compound, symmetry, method, single-crystal elastic constant C11 [GPa], single-crystal elastic constant C12 [GPa], single-crystal elastic constant C13 [GPa], single-crystal elastic constant C22 [GPa], single-crystal elastic constant C23 [GPa], single-crystal elastic constant C33 [GPa]
triclinic C14H14N12O6Zn, P-1, r2SCAN+rVV10, 28.3, 10.4, 19.8, 35.1, 21.5, 40.2